When orthorhombic Ag1 Co1 Sb1 Sn1 (#31) is calculated with r2SCAN (remark: doubtful: it includes the strain energy of another functional's geometry), the enthalpy of formation is 0.21 eV/atom. When trigonal Se3 Te1 W2 (#156) is calculated with LDA (remark: doubtful: it includes the strain energy of another functional's geometry), the enthalpy of formation is -0.46 eV/atom. When In2Ga3P2As3 (Cm) is calculated with PBE (remark: doubtful: it includes the strain energy of another functional's geometry), the enthalpy of formation is -0.29 eV/atom. When rhombohedral C4 Ge1 Si5 (#160) is calculated with PBEsol, the enthalpy of formation is -0.02 eV/atom. We ran vdW-DF on rhombohedral B4 Hf3 N1 Zr2 (#160) (remark: doubtful: it includes the strain energy of another functional's geometry) and found that its enthalpy of formation is -0.78 eV/atom. When a freestanding sheet of As1 Sb1 Se1 Te2 is calculated with PBEsol, the enthalpy of formation is -0.09 eV/atom. We ran MACE-MPA-0 (machine-learned potential) on trigonal Re1 Se4 Sn1 (#164) (remark: doubtful: it includes the strain energy of another functional's geometry) and found that its enthalpy of formation is -0.04 eV/atom. When hexagonal Mo1 N2 Ti1 (#174) is calculated with PET-OMat-S (machine-learned potential), the enthalpy of formation is -1.01 eV/atom.